Computed values

Calculations on (NH4)2Ni(H2P2O7)2·2H2O (P-1) with r2SCAN+U+rVV10 yield an average spin moment per Ni atom including induced moments of 2 μB.